CdO6P2 (space group C2/c, no. 15)
functional: r²SCAN
stiffness coefficient c44: 52.1 GPa
stiffness coefficient c55: 24.5 GPa
stiffness coefficient c66: 21.7 GPa
stiffness coefficient c15: 11.3 GPa
stiffness coefficient c25: -3.8 GPa
stiffness coefficient c35: -6.2 GPa

OsOF3 (space group P212121)
functional: r²SCAN
stiffness coefficient c11: 60.2 GPa
stiffness coefficient c12: 22.3 GPa
stiffness coefficient c13: 20.7 GPa
stiffness coefficient c22: 134 GPa
stiffness coefficient c23: 37.6 GPa
stiffness coefficient c33: 98.0 GPa

AlCo3Zr2 (space group P63/mmc, no. 194)
functional: r²SCAN
stiffness coefficient c11: 254 GPa
stiffness coefficient c12: 71.9 GPa
stiffness coefficient c13: 84.4 GPa
stiffness coefficient c33: 216 GPa
stiffness coefficient c44: 25.3 GPa

InNi4Zn (space group C2/m, no. 12)
functional: r²SCAN
stiffness coefficient c11: 237 GPa
stiffness coefficient c12: 166 GPa
stiffness coefficient c13: 122 GPa
stiffness coefficient c22: 195 GPa
stiffness coefficient c23: 151 GPa
stiffness coefficient c33: 216 GPa

Nb4Pd (space group Fmmm, no. 69)
functional: r²SCAN
stiffness coefficient c11: 226 GPa
stiffness coefficient c12: 155 GPa
stiffness coefficient c13: 156 GPa
stiffness coefficient c22: 255 GPa
stiffness coefficient c23: 144 GPa
stiffness coefficient c33: 262 GPa

Al7Mn5Sc (space group Imm2, no. 44)
functional: r²SCAN
stiffness coefficient c44: 58.3 GPa
stiffness coefficient c55: 64.1 GPa
stiffness coefficient c66: 63.8 GPa

GaNi5Te2 (space group I4/mmm, no. 139)
functional: r2SCAN+rVV10
stiffness coefficient c11: 129 GPa
stiffness coefficient c12: 6.6 GPa
stiffness coefficient c13: 33.3 GPa
stiffness coefficient c33: 53.4 GPa
stiffness coefficient c44: 26.5 GPa
stiffness coefficient c66: 57.0 GPa

B4Co4Tm (space group P42/nmc, no. 137)
functional: r²SCAN
stiffness coefficient c11: 445 GPa
stiffness coefficient c12: 159 GPa
stiffness coefficient c13: 118 GPa
stiffness coefficient c33: 492 GPa
stiffness coefficient c44: 75.7 GPa
stiffness coefficient c66: 152 GPa

Mo2TaW (space group Fm-3m, no. 225)
functional: r²SCAN
stiffness coefficient c11: 480 GPa
stiffness coefficient c12: 165 GPa
stiffness coefficient c44: 98.7 GPa

Mg2Pd2Sn (space group P4/mbm, no. 127)
functional: r²SCAN
stiffness coefficient c11: 144 GPa
stiffness coefficient c12: 76.6 GPa
stiffness coefficient c13: 77.7 GPa
stiffness coefficient c33: 91.4 GPa
stiffness coefficient c44: 51.2 GPa
stiffness coefficient c66: 27.3 GPa

Na3PaS4 (space group Cmmm)
functional: r²SCAN
stiffness coefficient c11: 55.1 GPa
stiffness coefficient c12: 22.1 GPa
stiffness coefficient c13: 24.3 GPa
stiffness coefficient c22: 70.7 GPa
stiffness coefficient c23: 17.9 GPa
stiffness coefficient c33: 95.7 GPa

Al2AsSe4 (space group P4/nnc, no. 126)
functional: r2SCAN+rVV10
stiffness coefficient c11: 59.3 GPa
stiffness coefficient c12: 2.3 GPa
stiffness coefficient c13: 14.9 GPa
stiffness coefficient c33: 106 GPa
stiffness coefficient c44: 20.7 GPa
stiffness coefficient c66: 17.0 GPa